| Compound | Symmetry | Case | Theory | Remark | Result |
|---|---|---|---|---|---|
| Ir3 Sc1 | - | (111) film, approx. thickness 9 Å, La instead of the outermost Sc | DFT (PBEsol) | doubtful | average DOS within approximately ±0.2 eV of the Fermi level 0.812 states/eV per atom |
| Mo4 S1 Se1 Te6 | Pm | Bi_{Mo} (site 1 of 4), sublattice concentration 1/8 | DFT (PBE) | doubtful: it includes the strain energy of another functional's geometry | substitutional energy 2.91 eV |
| rock-salt MgS | Fm-3m | (110) surface, 3.7 Å film | DFT (PBEsol) | - | surface energy σ 0.77 J m⁻² |
| NaAgClBr | R3m | (11-20) surface, 4.1 Å film | HSE06@PBE | - | electron affinity 2.85 eV |